DFT results

compound; symmetry; functional; remark; bulk modulus [GPa]
Mg5 Se4 Te1; Immm; MACE-MPA-0 (machine-learned potential); -; 58
In1 S4 Sb1; C2/m; r2SCAN; -; 25
TiWPtAl3; Amm2; PET-MAD-S 1.6 (machine-learned potential); -; 159
Zn5S4Se; Imm2; PET-OMat-S (machine-learned potential); -; 66
Co4 In1 Mn1 Tl2; Pmmm; SevenNet-l3i5 (machine-learned potential); doubtful: it relaxed to a cell whose proportions differ from the given one's by over 8%; 97
SrOs2O6; P-31m; PBEsol; -; 100
SnZnSe2; R3m; LDA; -; 32
Al3 As2 Ga1 P1 Sb1; P1; GFN1-xTB (tight binding); -; 65